Compound; Symmetry; Case; Method; Remark; me* [m_0]
La2YLuO6 (lanthanum yttrium lutetium oxide); No. 156; -; AM05; -; 1.05
ScTaO4; Cmc21; -; GGA-PBEsol; doubtful; 2.08
PZT 50/50 (Pb2ZrTiO6); No. 25; ε_biax = -2.25% in the (100) plane; GGA-PBE; doubtful; 0.31
Na3LiI4; P-43m; -; PW91; -; 0.36
Ba2ZrTiO6 (barium zirconium titanium oxide); No. 123; uniaxially strained by +2% along [001], zero transverse strain; r²SCAN; -; 0.69
KNaMg2As2; P4mm; -; LDA; -; 0.11
ordered Si0.625Ge0.375; No. 215; +2.4% equibiaxial strain in (111), other strain components zero; GFN1-xTB (tight binding); doubtful: the gap is so narrow that the bands may be inverted; 0.34
ordered CuI0.25Cl0.75; No. 215; -3% equibiaxial strain in (111), other strain components zero; GFN1-xTB (tight binding); -; 0.32
Ga7AlN8; Cm; -1.5% uniaxial strain along [010]; LDA; -; 0.18
Ta2O5; Cmmm; -1% biaxial strain in the (100) plane; GGA-PBE; doubtful; 0.41
ZrSnO4; Pc; -; SCAN; -; 0.54
GaAl6PAs6; No. 44; +4.5% shear, axes [010] and [100]; LAK; -; 0.40
Ga3AlP4; Pmm2; -; GGA-PBE; doubtful; 0.19
h-BN; P63/mmc; +1% biaxial strain in the (0001) plane, other dimensions held; non-SCC DFTB+LJ (tight binding); -; 0.59
LaBiAl2O6; P4/nbm; -; r²SCAN; -; 0.59
Si2GeN4; P21/m; +3.6% shear strain between [100] and [010]; r²SCAN; -; 0.42